La2TiRh4P3 (space group P-4m2) | r2SCAN | shear modulus 58.8 GPa | Young's modulus 157 GPa | Poisson ratio 0.33 | density 7.99 g/cm³ | hydrostatic bulk modulus 157 GPa | universal anisotropy index 0.50
Sc4Pd3Pt (space group R-3m) | r2SCAN | shear modulus 41.3 GPa | Young's modulus 112 GPa | Poisson ratio 0.36 | density 8.09 g/cm³ | hydrostatic bulk modulus 129 GPa | universal anisotropy index 0.11
ErCo4B4 (space group P42/nmc) | r2SCAN | shear modulus 118 GPa | Young's modulus 304 GPa | Poisson ratio 0.29 | density 8.68 g/cm³ | hydrostatic bulk modulus 240 GPa | universal anisotropy index 0.77
C7H11N3O5 (space group P21) | r2SCAN+rVV10 | shear modulus 6.0 GPa | Young's modulus 16.1 GPa | Poisson ratio 0.34 | density 1.67 g/cm³ | hydrostatic bulk modulus 15.5 GPa | universal anisotropy index 2.7
YBi2WO8 (space group Cmmm) | r2SCAN | shear modulus 53.0 GPa | Young's modulus 141 GPa | Poisson ratio 0.34 | density 7.79 g/cm³ | hydrostatic bulk modulus 140 GPa | universal anisotropy index 3.0
Mn3SiS2F6 (space group C2) | r2SCAN+U | shear modulus 21.3 GPa | Young's modulus 57.5 GPa | Poisson ratio 0.35 | density 3.61 g/cm³ | hydrostatic bulk modulus 62.6 GPa | universal anisotropy index 2.4
ordered Sr0.5Ca0.5Te (space group P63/mmc) | r2SCAN+rVV10 | shear modulus 22.8 GPa | Young's modulus 57.2 GPa | Poisson ratio 0.25 | density 4.60 g/cm³ | hydrostatic bulk modulus 38.2 GPa | universal anisotropy index 0.07
Nb5Ru6Pt (space group Immm) | r2SCAN | shear modulus 83.2 GPa | Young's modulus 225 GPa | Poisson ratio 0.35 | density 11.2 g/cm³ | hydrostatic bulk modulus 255 GPa | universal anisotropy index 0.19
EuIn2 (space group P63/mmc) | r2SCAN | shear modulus 34.6 GPa | Young's modulus 82.4 GPa | Poisson ratio 0.19 | density 7.50 g/cm³ | hydrostatic bulk modulus 42.9 GPa | universal anisotropy index 0.30
YPd2Au6 (space group C2/m) | r2SCAN | shear modulus 33.7 GPa | Young's modulus 93.7 GPa | Poisson ratio 0.39 | density 15.4 g/cm³ | hydrostatic bulk modulus 140 GPa | universal anisotropy index 0.81
SmPdIn (space group P-62m) | r2SCAN | shear modulus 23.2 GPa | Young's modulus 64.2 GPa | Poisson ratio 0.38 | density 9.13 g/cm³ | hydrostatic bulk modulus 89.6 GPa | universal anisotropy index 2.6
Sc4CuAl3 (space group P4/mmm) | r2SCAN | shear modulus 44.7 GPa | Young's modulus 114 GPa | Poisson ratio 0.27 | density 3.59 g/cm³ | hydrostatic bulk modulus 83.8 GPa | universal anisotropy index 4.6
BaBiCoO4 (space group P-1) | r2SCAN+U | shear modulus 16.2 GPa | Young's modulus 41.2 GPa | Poisson ratio 0.27 | density 6.04 g/cm³ | hydrostatic bulk modulus 22.8 GPa | universal anisotropy index 4.0
Mg2Ni3Si Laves phase | r2SCAN | shear modulus 82.9 GPa | Young's modulus 208 GPa | Poisson ratio 0.25 | density 5.41 g/cm³ | hydrostatic bulk modulus 140 GPa | universal anisotropy index 0.20
SrFe(CO3)2 (space group P-1) | r2SCAN+U | shear modulus 29.1 GPa | Young's modulus 78.8 GPa | Poisson ratio 0.35 | density 3.69 g/cm³ | hydrostatic bulk modulus 84.3 GPa | universal anisotropy index 3.2
Ti6NbZn5 (space group Cmmm) | r2SCAN | shear modulus 30.7 GPa | Young's modulus 84.9 GPa | Poisson ratio 0.38 | density 6.23 g/cm³ | hydrostatic bulk modulus 121 GPa | universal anisotropy index 51
Sr2Ag6Zn (space group P-3m1) | r2SCAN | shear modulus 13.7 GPa | Young's modulus 38.1 GPa | Poisson ratio 0.39 | density 7.42 g/cm³ | hydrostatic bulk modulus 59.0 GPa | universal anisotropy index 2.8
Mg2PdCu (space group P4/mmm) | r2SCAN | shear modulus 34.8 GPa | Young's modulus 92.4 GPa | Poisson ratio 0.33 | density 5.85 g/cm³ | hydrostatic bulk modulus 89.7 GPa | universal anisotropy index 3.4
Co3RhIr12 (space group P4/mmm) | r2SCAN | shear modulus 197 GPa | Young's modulus 492 GPa | Poisson ratio 0.25 | density 19.6 g/cm³ | hydrostatic bulk modulus 327 GPa | universal anisotropy index 0.27
Ti2MnIr2AuAl2 (space group P-4m2) | r2SCAN | shear modulus 90.8 GPa | Young's modulus 239 GPa | Poisson ratio 0.31 | density 11.4 g/cm³ | hydrostatic bulk modulus 213 GPa | universal anisotropy index 0.62
TiTeS (space group R-3m) | r2SCAN+rVV10 | shear modulus 19.6 GPa | Young's modulus 48.9 GPa | Poisson ratio 0.25 | density 4.84 g/cm³ | hydrostatic bulk modulus 28.1 GPa | universal anisotropy index 3.0
C11H9CeN2O7 (space group P-1) | r2SCAN+rVV10 | shear modulus 11.7 GPa | Young's modulus 30.7 GPa | Poisson ratio 0.31 | density 2.22 g/cm³ | hydrostatic bulk modulus 24.3 GPa | universal anisotropy index 3.5
Sc2HfSe4 (space group Cmmm) | r2SCAN | shear modulus 45.4 GPa | Young's modulus 111 GPa | Poisson ratio 0.22 | density 6.16 g/cm³ | hydrostatic bulk modulus 67.1 GPa | universal anisotropy index 0.49
Sr5AgO6 (space group C2/m) | r2SCAN | shear modulus 41.7 GPa | Young's modulus 108 GPa | Poisson ratio 0.30 | density 5.38 g/cm³ | hydrostatic bulk modulus 88.9 GPa | universal anisotropy index 0.26